Simulation summary

Calculations on substitutional N on the O site in monoclinic hafnium oxide [P21/c] (charge +2, spin 1/2, on the O site with 3 Hf at a mean 2.08 Å, about C1 symmetry, nucleus: Hf with 6 O at 2.03 to 2.28 Å and 1 N at 2.14 Å, 2.14 Å from the atom with the most spin) with PBEsol on HSE06 geometries (remark: the isotropic part lacks core polarization) yield a ¹⁷⁷Hf Fermi contact hyperfine interaction of -7.27 MHz and an axial part (A∥ − A_iso)/2 of the ¹⁷⁷Hf hyperfine tensor of 0.95 MHz.

With HSE, we obtain for a hafnium–oxygen divacancy in hafnon (hafnium silicate) (charge -3, spin 1/2, about Cs symmetry, nucleus: Hf with 7 O at 1.97 to 2.28 Å, 3.11 Å from the atom with the most spin) (remark: the isotropic part lacks core polarization) a ¹⁷⁷Hf Fermi contact hyperfine interaction of 3.72 MHz and an axial part (A∥ − A_iso)/2 of the ¹⁷⁷Hf hyperfine tensor of 2.41 MHz.

Calculations on substitutional Al on the Zr site in HZO [Pc] (polar orthorhombic phase, Hf and Zr in alternate (001) planes, charge 0, spin 1/2, about C1 symmetry, nucleus: Hf with 7 O at 2.01 to 2.35 Å, 2.35 Å from the atom with the most spin) with HSE (remark: a lower, rearranged state exists; the isotropic part lacks core polarization) yield a ¹⁷⁷Hf Fermi contact hyperfine interaction of -9.81 MHz and an axial part (A∥ − A_iso)/2 of the ¹⁷⁷Hf hyperfine tensor of -0.12 MHz.